Task: estimate the DFT (r2SCAN) result for Ga4SiO8 [C2/m].
Answer: vibrational free energy (50 K) 80 meV/atom, vibrational free energy (100 K) 79 meV/atom, vibrational free energy (200 K) 72 meV/atom, vibrational free energy (298 K) 60 meV/atom, vibrational free energy (600 K) -13 meV/atom and vibrational free energy (1000 K) -162 meV/atom

Q: What does HSE06 + spin-orbit coupling give for free carriers (electrons) in normal spinel magnesium orthostannate?
A: The Seebeck coefficient at 300 K (doping 1e+18 per cm³) is -348 μV/K, the Seebeck coefficient at 300 K (doping 1e+19 per cm³) is -164 μV/K and the Seebeck coefficient at 300 K (doping 1e+20 per cm³) is -46 μV/K.

Task: estimate the r2SCAN and HSE06 result for Gd3NiAlS7 [P6_3].
Answer: strongest infrared line 211 cm-1, strongest infrared line's intensity 869 km/mol, total infrared intensity 5434 km/mol and highest polar longitudinal frequency 499 cm-1

Q: What does DFT (r2SCAN) give for Ba4AlSbO8 [Cmmm]?
A: The rms displacement along one axis at 0 K (Ba) is 0.035 Å, the rms displacement along one axis at 0 K (Al) is 0.048 Å, the rms displacement along one axis at 0 K (Sb) is 0.028 Å and the rms displacement along one axis at 0 K (O) is 0.058 Å.

Task: estimate the r2SCAN+U result for Bi2FeInO6 [R3].
Answer: mean phonon frequency (Bi) 99 cm-1, mean phonon frequency (Fe) 239 cm-1, mean phonon frequency (In) 177 cm-1 and mean phonon frequency (O) 374 cm-1

Task: estimate the HSE06 + spin-orbit coupling result for holes in cubic CdO2 [Pa-3].
Answer: Seebeck coefficient at 600 K (doping 1e+18 per cm³) 729 μV/K, Seebeck coefficient at 600 K (doping 1e+19 per cm³) 531 μV/K, Seebeck coefficient at 600 K (doping 1e+20 per cm³) 336 μV/K and Seebeck coefficient at 600 K (doping 1e+21 per cm³) 168 μV/K

Q: What does HSE06 + spin-orbit coupling give for hole transport in CuPt-ordered In0.5Ga0.5P [R3m]?
A: The Seebeck coefficient at 600 K (doping 1e+18 per cm³) is 580 μV/K, the Seebeck coefficient at 600 K (doping 1e+19 per cm³) is 384 μV/K, the Seebeck coefficient at 600 K (doping 1e+20 per cm³) is 204 μV/K and the Seebeck coefficient at 600 K (doping 1e+21 per cm³) is 80 μV/K.

Q: What does DFT (r2SCAN) give for Sc2(SeO3)3·3H2O [R3c]?
A: The largest Pockels coefficient is 4.75 pm/V, the largest n3r is 25.8 pm/V and the largest n3r over the permittivity along the field is 3.28 pm/V.

Task: estimate the DFT (r2SCAN) result for TaMnCoAl [F-43m] (remark: signs depend on the cell's orientation).
Answer: piezoelectric stress coefficient (e14) -0.60 C/m²

Q: What does r2SCAN + spin-orbit coupling give for free carriers (electrons) in YInSeS [P-6m2] (remark: The undoped crystal's own electrons and holes change the coefficient by 10 μV/K or more up to 10¹⁸ per cm³ at 900 K, and the second set's often at heavier doping and lower temperature too. Those values hang on the gap, and on giving electrons and holes the same relaxation time. r2SCAN usually makes a gap too narrow. HSE06 gives these bands a gap of 1.16 eV)?
A: The Seebeck coefficient at 600 K (doping 1e+18 per cm³) is -625 μV/K, the Seebeck coefficient at 600 K (doping 1e+19 per cm³) is -430 μV/K, the Seebeck coefficient at 600 K (doping 1e+20 per cm³) is -256 μV/K and the Seebeck coefficient at 600 K (doping 1e+21 per cm³) is -125 μV/K.

Q: What does HSE06 + spin-orbit coupling give for free carriers (electrons) in ordered Mg0.2Hg0.8Se [I-4m2]?
A: The Seebeck coefficient at 300 K (doping 1e+18 per cm³) is -129 μV/K and the Seebeck coefficient at 300 K (doping 1e+19 per cm³) is -44 μV/K.

Task: estimate the DFT (r2SCAN) result for SrY2O4 [Cmcm].
Answer: rms displacement along one axis at 298 K (Sr) 0.083 Å, rms displacement along one axis at 298 K (Y) 0.067 Å and rms displacement along one axis at 298 K (O) 0.081 Å